{"compound": "rhombohedral Al5 As5 In2 Sb2", "space_group": "R3m", "system": "+1% isotropic strain within the (0001) plane", "method": "GGA-PBE", "remark": "doubtful: the gap is so narrow that the bands may be inverted", "conduction-band effective mass [mₑ]": 0.04}
{"compound": "HgZnSTe", "space_group": "R3m", "method": "GGA-PBEsol", "cell length a [angstrom]": 4.173, "c-axis lattice parameter [angstrom]": 21.10, "theoretical density [g cm⁻³]": 6.662, "average nearest-neighbor distance [angstrom]": 2.521}
{"compound": "rhombohedral In1 S6 Sb3", "space_group": "R3m", "system": "under +2.25% shear between [112̄0] and [11̄00]", "method": "PBE+D3(BJ)", "calculated lowest direct bandgap [eV]": 0.416}
{"compound": "orthorhombic Fe2 Mn1", "space_group": "Cmmm", "method": "GGA-PBE", "cell length a [angstrom]": 3.998, "length of lattice vector b [angstrom]": 8.377, "c-axis lattice parameter [angstrom]": 4.017, "theoretical density [g cm⁻³]": 8.227, "average nearest-neighbor distance [angstrom]": 2.428, "smallest first-neighbour distance of manganese [angstrom]": 2.411}